Calculated properties

Compound; Space group; System; Method; Remark; Result
TiTaMo2; P4/mmm, #123; Vac_Ta^{0} center, 32-atom cell; PBEsol; -; DOS within ~0.4 eV of E_F 1.068 states/eV per atom
ordered ZnS0.5Se0.25Te0.25; P-4m2, #115; O_S center, 1 in 8; PBEsol; -; energy of substitution -0.36 eV
ordered SrPd2P1.5Sb0.5; P-4m2, #115; -; r2SCAN; -; DOS within ~0.4 eV of E_F 0.463 states/eV per atom
L12 AuCu3; -; -; HSE06; -; DOS within ~0.4 eV of E_F 0.231 states/eV per atom
ordered Mg0.5Cd0.5S0.75Se0.25; Cm, #8; -; r²SCAN+D3(BJ)-ATM; -; formation energy from the elements -1.24 eV atom⁻¹
AgBSe2; I-42d, #122; -; PET-MAD-S 1.6+D3(BJ) (machine-learned potential); -; lowest zone-center optical phonon frequency (negative if imaginary) 23.56 cm⁻¹
Pb2TiNbO6; Fm-3m, #225; In_Pb center, 1 in 8; PBEsol; doubtful; DOS within ~0.4 eV of E_F 0.205 states/eV per atom
SrMg5TeSe5; P1, #1; -; PET-OMAD-S+D3(BJ) (machine-learned potential); -; formation energy from the elements -1.32 eV atom⁻¹